amorphous phase of Y2Si2O7, reaction Si-O + HF → Si-F + H-O of one molecule with one Si-O bond, at one 1.57 Å bond of the attacked SiO4 unit, selected for low transition-state energy, the leaving O bound to 1 Si and 2 Y at 125° and 140° from the bond | PBE0-D3(BJ) on r2SCAN+rVV10 geometries (remark: barely checked against measurements; a learned potential made the glass; other bonds change too; probably about 0.2 eV too low, to judge by coupled cluster on molecules; the search is unsure in glasses with a metal; the highest of 2 saddles; includes the molecule's move from another atom, where it may react more easily; the attacked bond doesn't fully break) | E_a (from the molecule's lowest state next to the bond) 0.22 eV
β-Si3N4(0001) functionalized with 6.0 NH2 and 6.0 NH per square nanometer, reaction N-H* + AlMeCl2 → N-AlCl2* + CH4 (first ligand exchange), 1.50 nm² supercell | rev-vdW-DF2//r2SCAN+rVV10 (remark: r2SCAN+rVV10 missed its lab check on barriers) | barrier height ΔE‡ referenced to the adsorbed reactant state 1.53 eV | saddle-point energy relative to the reactant asymptote -0.38 eV | ΔE‡_rev (adsorbed products → TS) 1.02 eV
bare bixbyite In2O3(111), ligand transfer O* + SOBr2 → O-SOBr* + Br*, which hands Br to a top In atom (originally bonded to 5 O), 1.78 nm² cell | rev-vdW-DF2//r2SCAN+rVV10 (remark: not checked against measurements; the barrier may be largely the molecule's release from another site) | intrinsic barrier from the adsorbed state 0.48 eV | saddle-point energy relative to the separated reactants -0.42 eV | reverse activation barrier, E_a,rev 0.82 eV
clean (110) surface of Mo, reaction CoCp2 → Co(C5H5)* + C5H5* (dissociative adsorption), 1.12 nm² surface cell | r2SCAN+rVV10 (remark: this method missed its lab check on barriers; a higher saddle may lie on the way; crowded by its periodic images; the saddle covers only a later part of the step; the saddle covers only part of the step) | transition-state energy relative to an intermediate 1.16 eV | ΔE_TS with reactants at infinite separation as reference -3.42 eV | barrier for the reverse reaction 1.61 eV
bare (001) face of tetragonal-phase SrTiO3, terminated by a SrO plane, etch step PF3(g) → F (on 3 Sr and 1 Ti) + PF2 (on 1 O and 2 Sr), with the surface's Ti-O, Sr-O and Sr-O parted (PF3 breaking its P-F bond), 1.21 nm² surface cell | r2SCAN+rVV10 (remark: not checked against measurements; the path starts from an adduct; the saddle covers only a later part of the step; the saddle may be that of another motion) | E_TS − E_IS 0.10 eV | saddle-point energy relative to the separated reactants -2.77 eV | overall energy barrier (largest energy rise from any state to any later state) 0.10 eV
α-cristobalite SiO2(101) with 4.9 single Si-OH groups per nm², reaction O-WF5* + N2H4 → O-WF4(NHNH2)* + HF (co-reactant's ligand exchange; following O-H* + WF6 → O-WF5* + HF; the grafted W is bonded to one O of the surface), 1.63 nm² surface cell | r2SCAN+rVV10 (remark: this method missed its lab check on barriers; a higher saddle may lie on the way; a lower path may exist) | forward reaction barrier from the adsorbed state 1.24 eV | ΔE_TS with reactants at infinite separation as reference 0.12 eV | ΔE‡_rev (adsorbed products) 0.28 eV
unpassivated, adsorbate-free Ge(001) surface, 2×1, reaction Sb(CH3)3(g) → Sb(CH3)2* + CH3* (dissociative adsorption; the two halves go to facing atoms of two dimer rows) at whichever two nearby dimer atoms give the lowest path (bare Ge and bare Ge), 2.56 nm² surface cell | HSE06-D3(BJ)//r2SCAN+rVV10 (remark: r2SCAN+rVV10 missed its lab check on barriers) | forward reaction barrier from the adsorbed state 1.20 eV | ΔE_TS with reactants at infinite separation as reference -0.55 eV | barrier for the reverse reaction 1.37 eV
amorphous phase of ZrO2, reaction Zr-O + H2S → Zr-SH + H-O of one molecule with one Zr-O bond, at the bond with the lowest-energy activated complex found | rev-vdW-DF2 on r2SCAN+rVV10 geometries (remark: barely checked against measurements; a learned potential made the glass; probably about 0.2 eV too low, to judge by coupled cluster on molecules; the search is unsure in glasses with a metal; the molecule may have easier ways to react; the attacked bond doesn't fully break; includes the molecule's move from another atom, where it may react more easily) | E_a (from the molecule's lowest state next to the bond) 0.16 eV
Cl-terminated Si0.5Ge0.5(100)-(2×1) with one Cl per dimer atom, etch step (*Ge)(*Si)SiCl2 + HCl(g) → (*Ge)SiCl3 + *SiH (HCl breaking the Si-Si back bond; once the site has reacted with 1 HCl), 1.22 nm² surface cell | rev-vdW-DF2//r2SCAN+rVV10 (remark: r2SCAN+rVV10 missed its lab check on barriers; includes the strain of a crowded layer; one random arrangement of the alloy; other bonds change too) | ΔE‡ relative to the adsorbed reactants 1.47 eV | saddle-point energy relative to the separated-reactant asymptote 1.31 eV | reverse activation barrier 1.99 eV | overall activation energy (maximum energy increase from any state to any subsequent state) 1.47 eV
Si(111):Cl (1 Cl per top Si), etch step (*Si)3SiCl + NH3(g) → (*Si)3Si(NH2) + HCl(g) (NH3 replacing Cl), 1.15 nm² surface cell | r2SCAN+rVV10 (remark: this method missed its lab check on barriers) | ΔE‡ relative to the adsorbed reactants 0.93 eV | saddle-point energy relative to the separated-reactant asymptote 0.80 eV | ΔE‡_rev (adsorbed products → TS) 0.68 eV | overall activation energy (maximum energy rise from any state to any later state, desorption included) 0.93 eV
hydroxylated α-Al2O3(0001), with 15.3 bridging OH per nm², reaction O-H* + Ta(NtBu)(NMe2)3 → O-Ta(NtBu)(NMe2)2* + HNMe2 (first ligand exchange), 1.37 nm² cell | RPBE//r2SCAN+rVV10 (remark: r2SCAN+rVV10 missed its lab check on barriers; a lower path may exist) | barrier height ΔE‡ referenced to the adsorbed reactant state 0.78 eV | saddle-point energy relative to the reactant asymptote 1.98 eV | ΔE‡_rev (adsorbed products → TS) 0.08 eV
clean Au(111) slab, etch step Cl2(g) → Cl (on 2 Au) + Cl (on 3 Au) (Cl2 breaking its Cl-Cl bond), 1.16 nm² surface cell | RPBE//r2SCAN+rVV10 (remark: not checked against measurements; a structure isn't fully relaxed) | E_TS − E_IS 0.07 eV | saddle-point energy relative to the separated reactants 0.13 eV | reverse activation barrier, E_a,rev 1.26 eV | overall energy barrier (largest energy rise from any state to any later state) 0.13 eV
CoCl2(10-14), ligand transfer Cl* + Al(CH3)3 → CH3* + AlCl(CH3)2, which hands CH3 to a top Co atom (originally bonded to 5 Cl), 1.49 nm² cell | HSE06-D3(BJ)//r2SCAN+rVV10 (remark: r2SCAN+rVV10 missed its lab check on barriers; a higher saddle may lie on the way; a lower path may exist) | intrinsic barrier from the adsorbed state 0.96 eV | saddle-point energy relative to the separated reactants -0.08 eV | overall energy barrier, desorption included (largest energy rise from any state to any later state) 1.80 eV
hydroxylated monoclinic HfO2(001) with 7.6 bridging OH/nm², reaction O-H* + AlCl3 → O-AlCl2* + HCl (first ligand exchange), 1.06 nm² surface cell | HSE06-D3(BJ)//r2SCAN+rVV10 (remark: r2SCAN+rVV10 missed its lab check on barriers) | forward reaction barrier from the adsorbed state 0.99 eV | ΔE_TS with reactants at infinite separation as reference -2.11 eV | reverse activation energy from an intermediate 0.71 eV
bare InAs(110) surface, etch step COF2(g) → COF (on 1 As) + F (on 1 In) (COF2 breaking its C-F bond), 1.57 nm² surface cell | rev-vdW-DF2//r2SCAN+rVV10 (remark: not checked against measurements; a higher saddle may lie on the way; the path starts from an adduct; the saddle covers only a later part of the step) | intrinsic barrier from the adsorbed state 0.59 eV | saddle-point energy relative to the separated reactants 0.26 eV | overall energy barrier (largest energy rise from any state to any later state) 0.59 eV
amorphous phase of InGaZnO4, reaction In-O + NH3 → In-NH2 + H-O of one molecule with one In-O bond, for one 2.09 Å bond chosen for a low-energy transition state, attacked In bonded to 5 O, leaving O bonded to 1 Zn and 2 In at 93° and 132° to that bond | rev-vdW-DF2 on r2SCAN+rVV10 geometries (remark: barely checked against measurements; a learned potential made the glass; other bonds change too; probably about 0.2 eV too low, to judge by coupled cluster on molecules; the search is unsure in glasses with a metal; a higher saddle may lie on the way) | E_a (from the molecule's lowest state next to the bond) 0.58 eV
amorphous Si2N2O with 1.7 NH2, 3.4 OH and 3.4 NH per nm², etch step (*N)(*O)2Si(OH) + H2O(g) → (*O)2Si(OH)2 + *NH (H2O breaking the Si-N back bond, with a neighbouring group of the surface as the proton's relay), at the Si that starts bonded to O at 1.62, O at 1.63, O at 1.63 and N at 1.71 Å, whose 1.71 Å bond breaks, 1.18 nm² cell | HSE06-D3(BJ)//r2SCAN+rVV10 (remark: r2SCAN+rVV10 missed its lab check on barriers; a higher saddle may lie on the way; a lower path may exist; its edge-sharing tetrahedra may be unusually reactive; one patch of a glass that a learned potential made; one site of one small amorphous model; the surface is metastable, as it has a lower form) | ΔE‡ relative to the adsorbed reactants 1.37 eV | saddle-point energy relative to the separated-reactant asymptote 0.41 eV | reverse activation barrier 0.74 eV
amorphous-phase AlOF, ligand transfer F* + AlCl3 → Cl* + AlFCl2, which hands Cl to a top Al atom (originally bonded to 4 F and 2 O), 1.39 nm² surface cell | RPBE//r2SCAN+rVV10 (remark: r2SCAN+rVV10 missed its lab check on barriers; a higher saddle may lie on the way; one site of one small amorphous model; the saddle covers only part of the step; the saddle may be that of another motion; the starting site has a lower form) | intrinsic barrier from the adsorbed state 0.95 eV | saddle-point energy relative to the separated reactants 0.45 eV | barrier for the reverse step, starting from the adsorbed products 1.16 eV
hydrogenated amorphous silicon carbonitride (a-SiCN:H, 21 at.% H, Si46N32C26H28 cell), reaction Si-C + HCl → Si-Cl + H-C of one molecule with one Si-C bond, at the bond with the lowest-energy activated complex found | r2SCAN+rVV10 (remark: barely checked against measurements; the glass is a bond-switching model; this glass's gap and easiest reactions may be those of defects; probably about 0.2 eV too low, to judge by coupled cluster on molecules; the molecule may have easier ways to react) | E_a (from the molecule's lowest state next to the bond) 1.01 eV
hydroxylated wurtzite ZnO(0001), OH_br density = 5.6 nm⁻² (br = bridging), reaction O-SnMe3* + H2O → O-SnMe2(OH)* + CH4 (co-reactant's ligand exchange; following O-H* + SnMe4 → O-SnMe3* + CH4; the grafted Sn is bonded to one O of the surface), 1.08 nm² surface cell | rev-vdW-DF2//r2SCAN+rVV10 (remark: r2SCAN+rVV10 missed its lab check on barriers; a higher saddle may lie on the way; the barrier may be largely the molecule's release from another site; the polar slab has an unscreened field; the saddle covers only a later part of the step) | forward reaction barrier from the adsorbed state 1.26 eV | ΔE_TS with reactants at infinite separation as reference 0.06 eV
GaN (10-10) (clean, 1 Si in nearest like top-layer site not bonded to reaction site), reaction NH3(g) → NH2* + H* (dissociative adsorption; NH2 goes to the Ga atom and H to the N atom) at two bonded surface atoms (bare Ga and bare N), 1.32 nm² surface cell | HSE06-D3(BJ)//r2SCAN+rVV10 (remark: r2SCAN+rVV10 missed its lab check on barriers; the adsorbed state is at another site) | forward reaction barrier from the adsorbed state 1.10 eV
bare InP(110), etch step *InCl + Cl2(g) → *InCl-Cl + Cl (on 1 P), where Cl is shared with In (Cl2 splitting its Cl-Cl bond; once the site has reacted with 1 Cl2), 1.47 nm² cell | r2SCAN+rVV10 (remark: not checked against measurements; a barrierless path may exist; a higher saddle may lie on the way; a lower path may exist; the saddle covers only a later part of the step) | E_TS − E_IS 0.55 eV | saddle-point energy relative to the separated reactants -2.42 eV
hydroxylated anatase TiO2(001) with 4.7 terminal OH/nm², reaction O-H* + MgCp2 → O-Mg(C5H5)* + CpH (first ligand exchange), 1.28 nm² surface cell | HSE06-D3(BJ)//r2SCAN+rVV10 (remark: r2SCAN+rVV10 missed its lab check on barriers; a structure isn't fully relaxed; charge probably enters the slab's conduction band, so it's sensitive to the k-mesh and method) | forward reaction barrier from the adsorbed state 0.45 eV
bare rutile GeO2(110) slab, etch step *GeF3 + HF(g) → *GeF3-F + H (on 1 O) (HF splitting its H-F bond; once the site has reacted with 3 HF), 1.07 nm² surface cell | r2SCAN+rVV10 (remark: not checked against measurements; no saddle was found; sensitive to the slab's thickness) | reaction barrier relative to the initial structure of the pathway 0.00 eV
H-covered InN(0001), reaction AlCl3(g) + H* → AlCl2* + HCl(g) (exchange with a surface group; the molecule's Cl atom bonds to the surface group's H atom, and the rest of the molecule stays on the surface) at a surface In atom, H on three top atoms in four, 1.30 nm² cell | HSE06-D3(BJ)//r2SCAN+rVV10 (remark: not checked against measurements) | forward reaction barrier from the adsorbed state 1.68 eV | ΔE_TS with reactants at infinite separation as reference -0.19 eV | ΔE‡_rev (adsorbed products) 0.58 eV
bare (110) surface of GaP, etch step *PH2 + *PH → *P + PH3(g) (PH3 forming from PH2 and a neighbouring PH; once the site has reacted with 3 HF), 1.25 nm² surface cell | r2SCAN+rVV10 (remark: not checked against measurements; the initial surface may have a lower form) | E_a 0.81 eV
monolayer MoS2 with one in 16 top-layer S atoms missing, etch step CH3Cl(g) → CH3 (near the surface, with no covalent bond to it) + Cl (on 3 Mo) (CH3Cl breaking its C-Cl bond), 1.40 nm² surface cell | RPBE//r2SCAN+rVV10 (remark: not checked against measurements) | ΔE‡ relative to the adsorbed reactants 1.36 eV | saddle-point energy relative to the separated-reactant asymptote 1.51 eV | reverse activation barrier 0.08 eV | overall activation energy (maximum energy increase from any state to any subsequent state) 1.51 eV
amorphous phase of SnO2, reaction Sn-O + H2O → Sn-OH + H-O of one molecule with one Sn-O bond, one bond selected for low E_TS, r = 2.05 Å, CN(attacked Sn) = 5 O, CN(leaving O) = 3 Sn, θ(Sn–O–Sn) = 106° and 126° relative to the bond | PBE0-D3(BJ) on r2SCAN+rVV10 geometries (remark: barely checked against measurements; a learned potential made the glass; other bonds change too; probably about 0.2 eV too low, to judge by coupled cluster on molecules; the search is unsure in glasses with a metal; next to no barrier is left with zero-point energy; the attacked bond doesn't fully break) | E_a (from the molecule's lowest state next to the bond) 0.05 eV
unpassivated clean AlSb(110) surface, reaction PH2C(CH3)3(g) → PHC(CH3)3* + H* (dissociative adsorption; PHC(CH3)3 goes to the Al atom and H to the Sb atom) at two bonded surface atoms (bare Al and bare Sb), 1.61 nm² surface cell | r2SCAN+rVV10 (remark: this method missed its lab check on barriers) | forward reaction barrier from the adsorbed state 1.56 eV | ΔE_TS with reactants at infinite separation as reference 0.18 eV | barrier for the reverse reaction 0.60 eV
amorphous phase of GeS2, reaction S-S + H2 → S-H + H-S of one molecule with one S-S bond, on average for 2 bonds taken as representative | PBE0-D3(BJ) on r2SCAN+rVV10 geometries (remark: barely checked against measurements; a learned potential made the glass; probably about 0.2 eV too low, to judge by coupled cluster on molecules; many such bonds gave no path) | E_a (from the molecule's lowest state next to the bond) 2.16 eV
Ge(110) with H termination away from the reaction site, reaction I* + H* → HI(g) (recombinative desorption) at two top atoms that face each other across a trough (Ge-I and Sn-H), 1.36 nm² surface cell | rev-vdW-DF2//r2SCAN+rVV10 (remark: r2SCAN+rVV10 missed its lab check on barriers; no saddle was found) | E_a 1.84 eV
otherwise hydrogen-terminated diamond(111), reaction PH3(g) → PH2* + H* (dissociative adsorption) at two neighbouring top atoms (bare C and bare C), 0.88 nm² surface cell | RPBE//r2SCAN+rVV10 (remark: r2SCAN+rVV10 missed its lab check on barriers; a spin crossing wasn't calculated; its electronic state is in doubt) | forward reaction barrier from the adsorbed state 0.06 eV | barrier for the reverse reaction 2.69 eV | overall activation energy, largest rise from any state to a later one 0.17 eV